At the DFT (r2SCAN) level, Au8Ca3Ge3 (space group No. 12) shows a plasma energy of 3.91 eV, a v_F,rms of 5.66 ×10⁵ m/s, a ρ_0λ product of 19.2 ×10⁻¹⁶ Ω m², a minimum plasma energy ħω_p of 3.22 eV, a ħω_p (max) of 4.54 eV and a resistivity × MFP along the best axis of 14.4 ×10⁻¹⁶ Ω m².
According to r2SCAN+rVV10, Pt3NiTe8 (space group No. 12) has an occupation n_5p per Te atom of 4.1 and an occupied Te 5p band centre relative to E_F of -3.75 eV.
At the r2SCAN+U+rVV10 level, In2MnMgBr6 (space group No. 2) shows an occupation n_3d per Mn atom of 5.2, an occupied Mn 3d band center relative to the valence band maximum of -3.67 eV, an occupation n_5s per In atom of 2.0, an occupied In 5s band center relative to the valence band maximum of -2.03 eV, an occupation n_5p per In atom of 0.8 and an occupation n_4p per Br atom of 5.6.
According to hybrid DFT (HSE06), PdTe2Se4 (space group No. 65) has a computed band gap E_g of 0.00 eV.
At the DFT (r2SCAN) level, MoNb8Ti2 (space group No. 12) shows a stiffness coefficient c46 of 16.0 GPa.
According to DFT (r2SCAN), Mg3La2 (space group No. 123) has a plasma energy of 2.69 eV, a v_F,rms of 3.48 ×10⁵ m/s, a ρ_0λ product of 26.5 ×10⁻¹⁶ Ω m², a minimum plasma energy ħω_p of 2.23 eV, a ħω_p (max) of 2.89 eV and a resistivity × MFP along the best axis of 23.7 ×10⁻¹⁶ Ω m².
According to r2SCAN+rVV10, SrBa2Sb2 (space group No. 127) has a real part of the dielectric constant at a wavelength of 633 nm of 12 and an ε″(633 nm) of 5.6.
According to r2SCAN+rVV10, La2InGaTe5 (space group Cmc21) has a worst-axis resistivity scaling figure of merit ρ_0 × λ of 264 ×10⁻¹⁶ Ω m².
According to DFT (r2SCAN), MgCuAgGa (space group F-43m) has a density of states at the Fermi energy of 0.20 per eV per atom.
According to DFT (r2SCAN), Sn8Ga3In3 (space group No. 71) has an ε_2^inter(3 eV) of 9.3 and an ε_2^inter(5 eV) of 2.3.
At the DFT (r2SCAN) level, RhCu (space group R-3m) shows an unscreened plasma energy of the conduction electrons of 7.11 eV, a minimum Drude plasma frequency over polarization directions of 5.87 eV, an energy of the lowest-lying plasmon of 10.38 eV, a quasi-static Q_LSPR (−ε_1/ε_2) at 633 nm of 0.96, an absorptance averaged over the solar spectrum in the opaque limit of 25 % and a visible light transmittance of a 10 nm film of 23 %.
According to DFT (r2SCAN), Ga2Ta5Sb (space group No. 69) has a real part of the dielectric constant at a wavelength of 633 nm of 5.2 and an ε″(633 nm) of 23.
According to DFT (r2SCAN), SrZn3Al (space group I4mm) has a real part of the dielectric constant at a wavelength of 633 nm of -6.6 and an ε″(633 nm) of 20.
According to DFT (r2SCAN), RhAcAsN (space group No. 129) has an average volume per atom of 18.1 Å^3/atom.
According to r2SCAN+rVV10, ThRa2S4 (space group No. 55) has a shortest Th–S bond length of 2.73 Å and a shortest Ra–S bond length of 3.19 Å.
According to DFT (r2SCAN), Ag4Sc3Si4 (space group No. 71) has a density of states at the Fermi energy of 0.24 per eV per atom.
According to hybrid DFT (HSE06), caesium hexafluoroaluminate (space group No. 148) has a computed band gap E_g of 8.57 eV.
At the r2SCAN+U+rVV10 level, Tl2PbCrCl6 (space group P-1) shows a magnitude of the spin contribution to the chromium magnetic moment in the presence of SOC of 3.42 Bohr magnetons.
According to r2SCAN+rVV10, HfAg2Cs2S4 (space group No. 21) has an electron effective mass along [100] of 0.45 m_0, an effective electron mass in the b direction of 0.53 m_0 and a c-axis electron effective mass of 0.59 m_0.
According to DFT (r2SCAN), TlNa2SbF6 (space group No. 146) has an ab-plane effective electron mass of 0.77 m_0 and a c-axis electron effective mass of 0.72 m_0.
At the r2SCAN shifted to the HSE06 gap level, silicon(IV) oxide (space group No. 14) shows a direct absorption onset at α = 1 μm⁻¹ of 9.10 eV, a computed E_onset − E_g of 1.60 eV, a direct absorption onset at α = 10 μm⁻¹ of 9.53 eV, a 589 nm absorption coefficient due to k-conserving transitions of 0.00 per μm and an ideal PCE at 0.5 μm absorber thickness (direct transitions only) of 0.0 %.
At the r2SCAN+rVV10 level, PtIrSr6 (space group No. 38) shows a stiffness coefficient c44 of 15.2 GPa, a stiffness coefficient c55 of 9.3 GPa and a stiffness coefficient c66 of 16.5 GPa.
According to DFT (r2SCAN), Ga2ZnBa2 (space group No. 71) has an ε_2^inter(3 eV) of 13 and an ε_2^inter(5 eV) of 6.3.
According to r2SCAN+rVV10, C10H8N6 (space group No. 4) has a bulk/shear modulus ratio of 2.18, a longitudinal sound velocity of 4.04 km s⁻¹, a transverse elastic wave velocity v_t of 2.16 km s⁻¹, a Debye-averaged speed of sound of 2.41 km s⁻¹, a θ_Debye of 341 K and a κ_L,min of 1.1 W/m·K.